Within HSE06 on r²SCAN geometries, an O atom (bonded to 3 In and 1 Zn; 2.92 Å from the defect) at interstitial H (charge +1; as a hydroxyl; nearest metals Zn at 2.4 Å, Zn at 2.5 Å, Zn at 2.6 Å, Ga at 2.6 Å and In at 2.6 Å) in amorphous InGaZnO4 (cooled at 270 K/ps) (remark: such values missed their lab check; a learned potential made the glass) is found to have a C_Q (e²qQ/h) of ¹⁷O of 2.64 MHz.